1. tetragonal Hf₂NS (space group P4/mmm, no. 123): PET-MAD-S 1.6 (machine-learned potential) average volume per atom 14.3 Å^3/atom
2. SnSe, two-dimensional structure: LDA (remark: without LO-TO splitting) highest phonon wavenumber at q = 0 (without LO–TO splitting) 200 cm^-1
3. Bi₂ScSbSe₂Te₄, two-dimensional structure: PBEsol VBM depth below vacuum 5.30 eV
4. PdS2 (space group P-3m1): PET-MAD-S 1.6 (machine-learned potential) (remark: doubtful: it includes the strain energy of another functional's geometry) relative total energy (Pbca phase taken as zero) 138.2 meV per atom
5. As4P3I3, sheet: PBE (remark: doubtful) VBM depth below vacuum 5.33 eV
6. NbSiC2 (space group R3m): PBE heat of formation 0.10 eV/atom
7. TiSSe, sheet: PBEsol (remark: doubtful) EA 5.74 eV
8. trigonal Ge₅Si (space group P3̄m1, no. 164): PW91 bulk elastic modulus 62 GPa
9. NiAs-type CrTe (space group P6₃/mmc, no. 194), -1% axial strain in the [112̄0] direction: MACE-MPA-0 (machine-learned potential) E(ε) − E(0) 0.416 meV per atom, uniaxial stress σ (positive in tension) -0.568 GPa
10. tetragonal CdGeS₂ (space group I4/mcm, no. 140), (001) biaxial strain, ε = +3.6%: optB88-vdW D(EF) 0.396 states/eV per atom, E(ε) − E(0) 5.205 meV per atom, average in-plane normal stress (+ tensile, − compressive) 0.797 GPa
11. rhombohedral Zr₃N₂ (space group R3m, no. 160): PET-OMat-S (machine-learned potential) (remark: without LO-TO splitting) highest phonon wavenumber at q = 0 (without LO–TO splitting) 478 cm^-1
12. rhombohedral ScAl₃O₆ (space group R3, no. 146): revPBE (remark: doubtful: it includes the strain energy of another functional's geometry) heat of formation -2.95 eV/atom
13. hexagonal GeO₂, +1.5% axial strain in the [112̄0] direction: GW (G0W0 from PBE) calculated VBM–CBM gap 5.67 eV [measured: unstrained GeO2 (hexagonal, quartz type, P3121): band gap = 6.6 eV]
14. monoclinic Si₂GeSn (space group Cm, no. 8), (001) biaxial strain, ε = +0.5%: GFN1-xTB (tight binding) E(ε) − E(0) 0.479 meV per atom, average in-plane normal stress (+ tensile, − compressive) 0.680 GPa
15. rhombohedral In₃GaAlP₅ (space group R3m, no. 160): PBEsol heat of formation -0.29 eV/atom
16. tetragonal LaAgV₂O₆ (space group P4/mmm, no. 123), pressure: 8 GPa: PET-OMat-S (machine-learned potential) average volume per atom 11.3 Å^3/atom